sodium niobium nitride NaNbN2 (space group R-3m)
functional: derived from the RPA on formation and cohesion (on PBEsol's orbitals)
RPA-calculated energy of formation per atom of nitrogen: -1.64 eV

MoN4Si2 (space group P63/mmc)
functional: derived from the RPA on formation and cohesion (on PBEsol's orbitals)
RPA-calculated energy of formation per atom of nitrogen: -1.65 eV